Simulation summary

[r²SCAN + a Boltzmann size-effect model] LuNi4B in P6/mmm, No. 191, (10-10) top surface, current in that plane and perpendicular to [-12-10], single crystal with fully diffuse surfaces (remark: not checked against measurements; its bulk resistivity comes from a calculation that missed its lab check): 295 K resistivity of a square nanowire, 5 nm × 5 nm cross-section = 18.3 μΩ cm, 295 K resistivity of a square nanowire, 10 nm × 10 nm cross-section = 14.1 μΩ cm, 295 K resistivity of a square nanowire, 20 nm × 20 nm cross-section = 12.0 μΩ cm
[RPBE + a Boltzmann size-effect model] CaNi2Si in P63/mmc, averaged over orientations, single crystal with fully diffuse surfaces (remark: not checked against measurements; its bulk resistivity comes from a calculation that missed its lab check): 295 K resistivity of a square nanowire, 5 nm × 5 nm cross-section = 60.1 μΩ cm, 295 K resistivity of a square nanowire, 10 nm × 10 nm cross-section = 39.5 μΩ cm, 295 K resistivity of a square nanowire, 20 nm × 20 nm cross-section = 29.3 μΩ cm, 295 K resistivity of a square nanowire, 50 nm × 50 nm cross-section = 23.4 μΩ cm